r2SCAN+rVV10 on rescaled r2SCAN geometries predicts that one O atom captured by the Ti monovacancy in Al3Ti (I4/mmm, #139) (O adjacent to 3 Al and 1 Ti) (remark: not checked against measurements) has a binding energy of interstitial O to the vacancy (positive if they attract, without zero-point energy) of 1.06 eV and a binding energy of interstitial O to the vacancy (positive if they attract, with zero-point energy from r2SCAN) of 1.05 eV.
harmonic transition-state theory on RPBE//rev-vdW-DF2 predicts that the reaction NH3* → NH2* + H* on Ru(0001) precovered with 1.3 chd per nm² (1.59 nm² cell, chd: 1,3-cyclohexadiene) (remark: the search may have missed a lower arrangement of the layer; any barrier to entering the layer is left out) has a log10 of the reaction probability per collision from the gas (300 °C, if the layer doesn't block it) of -9.1.
HSE06 on r2SCAN geometries predicts that an In atom (bonded to 5 O; 3.73 Å from the defect) at interstitial H (charge -1; as H on metal; nearest metals Zn at 1.6 Å, In at 2.0 Å, Zn at 3.2 Å, Zn at 3.3 Å and In at 3.7 Å) in low-density amorphous structure of InGaZnO4 at 5.53 grams per cubic centimetre (remark: such values missed their lab check, which had only other elements; a learned potential made the glass; usually not the lowest form at this charge) has a quadrupole coupling C_Q of ¹¹⁵In of 176 MHz.
r2SCAN ΔSCF on HSE06 geometries predicts that an O atom (bonded to 1 Si at 1.64 Å and 2 Hf at 2.00 to 2.35 Å; 3.4 Å from the defect's centre; at the interface) at an O vacancy (charge 0; 0.2 Å into the monoclinic HfO2 from the interface) in a stack of monoclinic HfO2(001) film on an amorphous SiO2 substrate (remark: atoms' shifts narrowly missed their lab check; one small model of the interface) has a core-level O 1s binding-energy shift (relative to the mean line inside the monoclinic HfO2 without the defect) of 0.41 eV.
HSE06 ΔSCF on r2SCAN+rVV10 geometries gives a C atom (in C4H12NSi; bonded to 3 H and Si; one of 2 alike) of reacted SiMe2(NMe2)2 (split into C4H12NSi (on Hf and O) and C2H6N (on Hf)) on HfO2(-111) (monoclinic, clean surface) (adsorption density 0.76 nm⁻²) (remark: not checked against measurements; other products may be lower) a core-level C 1s binding-energy shift (relative to C bonded to 3 H and Si in gaseous SiMe2(NMe2)2) of 0.34 eV.
r2SCAN+rVV10 gives tellurium-doped Hf0.5Zr0.5O2 in the polar Pca2_1 phase, Te on 6.25% of cation sites (all stresses relaxed to zero, one SQS model Hf15Zr15Te2O64, homogeneous (not domain-wall) switching with polar and spacer layers swapped) (remark: this method missed its lab check; another path to the same state is lower; real films switch at far lower fields) an intrinsic coercive field from the path's steepest slope (forward) of 16.4 MV/cm and an intrinsic coercive field from the path's steepest slope (backward) of 15.4 MV/cm.
r2SCAN gives an O atom (bonded to 3 Ga; 3.65 Å from the defect) at an O vacancy (charge +2; the missing O was bonded to 3 Ga; nearest metals Ga at 2.4 Å, Ga at 2.4 Å, Ga at 3.0 Å, Ga at 3.2 Å and Ga at 3.5 Å) in amorphous Ga2O3 (remark: such values missed their lab check; a learned potential made the glass; includes a lasting rearrangement of the glass) a quadrupole coupling C_Q of ¹⁷O of 4.48 MHz and a field-gradient asymmetry η of 0.68.
RPBE//rev-vdW-DF2 gives the reaction SiCl2I2* → SiCl2I* + I* on Si-terminated hexagonal MoSi2(10-11) (remark: the surface itself rearranges) an energy of the transition state relative to the gas-phase reactant of 1.09 eV.
RPBE on rescaled r2SCAN geometries gives the substitutional Mg-F pair (both on Cu sites) in Cu (Fm-3m, #225) (cell with 108 lattice sites, actual separation 1.90 Å, nominal site separation 2.53 Å, 4 mutual host neighbours) (remark: the same calculation in r2SCAN missed its lab check on indium's pairs in Cu and Ag) a binding energy (positive if they attract) of 0.714 eV.
scalar-relativistic MP2 gives a two-atom system of uncharged Mg and Mo in free space (lowest electronic state found, relative to the separated-atom limit) (remark: not checked against measurements; less sure, as one determinant describes the pair poorly) an interaction energy (0.8 Å apart) of 216.0 eV and an interaction energy (1.8 Å apart) of 5.563 eV.
vdW-DF2 gives EtSH adsorbed on bare β-Mo2N(001) (coverage 0.69 per nm², reacted: split into C2H5S (on Mo) and H (on Mo), 1 S-H bond opened) (remark: the same calculation in r2SCAN+rVV10 missed its lab check; the surface is metastable, as it has a lower form; other products may be lower) a reactive adsorption energy from the gas (negative if exothermic) of -1.96 eV.
r2SCAN + T-matrix and Boltzmann transport predicts that phosphorus on the nitrogen site in wurtzite InN (charge state 0, 1×10²⁰ defects per cm³) (remark: this method missed its lab check) has a lattice thermal conductivity at 300 K (perpendicular to c) of 68.1 W/(m K) and a lattice thermal conductivity at 300 K (along c) of 73.0 W/(m K).
scalar-relativistic LDA predicts that a two-atom system of uncharged La and Pt in free space (lowest electronic state found, relative to the separated-atom limit) (remark: not checked against measurements) has an interaction energy (0.9 Å apart) of 527.5 eV, an interaction energy (1 Å apart) of 322.3 eV and an interaction energy (1.1 Å apart) of 196.6 eV.
rev-vdW-DF2 with HSE06 band edges predicts that sulfur on the selenium site in gamma-InSe (R3m, #160) (Wyckoff 3a site with 3 In neighbours, mean distance 2.65 Å, chemical potentials set to the elemental phases) (remark: not checked against measurements) has a formation energy with Fermi level in mid gap of -0.12 eV and a most stable charge with Fermi level in mid gap of 0.00 e.
rev-vdW-DF2 predicts that NO adlayer on the Mo(321) surface (cell cross-section 1.11 nm^2) (remark: lies above a mixture of thinner and denser layers in rev-vdW-DF2) has a work function (6.3 per nm²) of 5.68 eV, a mean Bader charge per adsorbate (6.3 per nm²) of -1.27 e, a work function (12.6 per nm²) of 6.53 eV and a mean Bader charge per adsorbate (12.6 per nm²) of -0.94 e.
B2GP-PLYP-D3(BJ)//ωB97X-D3(BJ) gives the WF3⁺ + H + 2e⁻ channel in electron ionization of gaseous WHF3 (remark: not checked against measurements; a ground state's spin is unsure) a thermochemical threshold energy at 0 K of 11.23 eV.
PBEsol + Landauer transport gives the bcc tungsten (110) junction with an approximately 10 Å thick melt-quenched Ta2N film at the interface (most stable of 3 small samples, stacking sequence given bottom to top, close-packed rows aligned) (remark: the same calculation in r2SCAN missed its lab check on sharp joins of pure metals; a learned potential made the glass; the film is partly ordered) a specific resistance of 3.65 fΩ m², a mean electron reflection probability of 76.4 % and a Landauer conductance per area of 0.2096 ×10¹⁵ S/m².
ωB97M-V/SMD//B3LYP-D4 gives the aqueous cleavage of the Si-O bond of Si(OH)2-O in the ring Si(OH)2O(Si(OH)2O)2 (a cluster model of strained SiO2) by water (helped by H3PO4) (explicit solvation by 3 further H2O, 1 mol dm⁻³ etchant, by an associative mechanism) (remark: this method missed its lab check) an electronic energy of the reactant complex relative to the separated reactants of -66.8 kJ/mol, an electronic energy of the first transition state relative to the separated reactants (Si-O forms) of -46.4 kJ/mol, an electronic energy of the intermediate relative to the separated reactants (adduct) of -49.5 kJ/mol, an electronic energy of the second transition state relative to the separated reactants (Si-O breaks and 3 H transfers) of -9.4 kJ/mol and an electronic energy of the product complex relative to the separated reactants of -51.9 kJ/mol.
rev-vdW-DF2//r2SCAN+rVV10 gives H2O adsorbed on bare Si(100), with buckled dimers (p(2×2)) (coverage 0.85 per nm², intact) (remark: the same calculation in r2SCAN+rVV10 missed its lab check) an adsorption energy (negative if bound) of -0.79 eV.
CCSD(T)//PBE0-D3(BJ) gives the gas-phase reaction [Ba(OMe)2]2 → 2 Ba(OMe)2 (remark: not checked against measurements) a dissociation enthalpy at 298 K of 208.3 kJ/mol.
PBE0-D3(BJ)//ωB97X-D3(BJ) gives the ionizing electron–CHF2CF2 collision producing CHF2 + CF2⁺ + 2e in the gas phase (parent molecule: 1,1,2,2-tetrafluoroethyl radical) (remark: not checked against measurements) a thermochemical threshold energy at 0 K of 13.63 eV.
r2SCAN+rVV10 predicts that a surface W atom (bonded to 10 W, and to N of the adsorbate; 0.1 Å above the adsorbate-free surface's top heavy atom) beside reacted SiMe3(NHSiMe3) (split into C5H16NSi2 (on W) and CH3 (on W)) on clean W(110) surface (adsorption density 0.88 nm⁻²) (remark: other products may be lower) has a shortest bond length W-W of 2.73 Å, a longest bond length W-W of 3.23 Å and a bond length W-N (to the adsorbate) of 2.26 Å.
LDA predicts that rutile-type GeO2 (stress-free, space group P42/mnm, the ideal rutile cell's axes a ≤ b) (remark: this method missed its lab check) has a lattice constant a of 4.382 Å, a lattice constant b of 4.382 Å, a lattice constant c of 2.867 Å and a volume per formula unit of 27.52 Å³.
HSE06 predicts that Cu adatom on free-standing phosphorene (remark: such values missed their lab check) has a transition level above valence band (+1/0) of 0.99 eV, a transition level below conduction band (+1/0) of 0.61 eV, a transition level relative to the vacuum level (+1/0) of -4.47 eV, a transition level above valence band (0/-1) of 1.40 eV, a transition level below conduction band (0/-1) of 0.20 eV and a transition level relative to the vacuum level (0/-1) of -4.06 eV.
HSE06 on r2SCAN geometries predicts that an In atom (bonded to 4 O and 1 H; to 5 O without the defect; 1.96 Å from the defect) at an O vacancy holding one H (charge +1; as H on metal; the missing O was bonded to 3 In and 1 Zn; nearest metals In at 2.0 Å, In at 2.2 Å, Zn at 2.2 Å, In at 2.7 Å and In at 3.5 Å) in a-InGaZnO (In:Ga:Zn = 5:1:3) (remark: such values missed their lab check, which had only other elements; a learned potential made the glass; the sign means little, as η is near 1) has a quadrupole coupling C_Q of ¹¹⁵In of -210 MHz.
optB88-vdW//rev-vdW-DF2 gives Al–Br bond cleavage (Al(CH3CH(CH2)CH3)2Br* → Al(CH3CH(CH2)CH3)2* + Br*) on the Al/Sc termination of Al3Sc(111) (remark: the same calculation in rev-vdW-DF2 missed its lab check; no saddle, as the path falls straight to the products) an energy of the proposed path's top above the adsorbed reactant of 0.05 eV and an energy of the proposed path's top relative to the gas-phase reactant of -1.99 eV.
PBE0-D3(BJ)//ωB97X-D3(BJ) gives gaseous PdCl2 (name: palladium dichloride) (remark: not checked against measurements) a vertical ionization energy of 10.38 eV, an adiabatic ionization energy of 10.34 eV, a vertical electron affinity of 3.78 eV, an adiabatic electron affinity of 3.91 eV and an anion vertical detachment energy of 4.16 eV.
PBEsol gives O on N's site in a stack of amorphous HfO2 between TaN(001) electrodes (4.5 Å inside the electrode from interface 1, at a site bonded to 6 Ta, 8.0×10¹³ per cm²) (remark: one site in one model; not checked against measurements) a formation energy at the electrode's Fermi level (against O2 molecules and N2 molecules) of -0.79 eV.
r2SCAN-D4//ωB97X-D3(BJ) predicts that the gas-phase dissociative ionization e⁻ + Mo(CO)(PMe3) → Mo(PMe3)⁺ + CO + 2 e⁻ (remark: not checked against measurements) has a thermochemical threshold energy at 0 K of 6.86 eV.
r2SCAN+rVV10 gives one Xe atom in amorphous Si46N32C26H28 (SiCN:H, [H] = 21 at.%) (geometry: transition state, site: bottleneck of one cell, ring atoms: 9 Si, 4 C, 5 N, center to nearest atom of undisturbed glass: 1.3 Å, closest contact: Xe–H 2.36 Å) (remark: the glass is a bond-switching model) a Bader charge of Xe of 0.05 e, a largest displacement of an atom of the glass of 1.65 Å and a strain energy of the glass of 2.66 eV.
rev-vdW-DF2 gives atomic H adsorbed on Ni/Si-terminated NiSi(111) precovered with 1.3 (Cp) per nm² (cell cross-section 1.54 nm^2) (remark: this method missed its lab check on clean surfaces) a formation energy (against H2(g)) of -0.63 eV.
LDA gives wurtzite AlN with Ca on 16.7% of the cation sites and Ti on 16.7% of the cation sites (stress-free, one quasi-random Al32Ca8Ti8N48 cell, single domain) (remark: not checked against measurements) a piezoelectric constant e33 of 1.74 C/m², a piezoelectric constant e31 of -0.64 C/m², a piezoelectric constant e15 of -0.33 C/m² and a piezoelectric constant e31,f of a clamped film of -1.55 C/m².